Calculated properties

| Crystal | Case | Method | Remark | +2/0 CTL referenced to the 4H-SiC VBM [eV] | +2/0 ionization level below the CBM of 4H-SiC [eV] | Et − Ev (+2/0), a-SiO2 [eV] | Energy from the +2/0 transition level up to the amorphous SiO2 CBM [eV] |
|---|---|---|---|---|---|---|---|
| C interstitial near the interface of SiO2 on the (0001) and (000-1) faces of 4H-SiC, model 3 | interface 2, 4H-SiC (000-1) (C face)/amorphous SiO2, d = 5.0 Å into the SiO2, in the +2 charge state bonded to 1 O + 1 Si, in the -2 charge state to 1 O + 2 Si | HSE06 | one site in one model; includes a wider rearrangement of the stack; not converged with the cell's size; this method missed its lab check | 0.23 | 2.90 | 2.73 | 4.74 |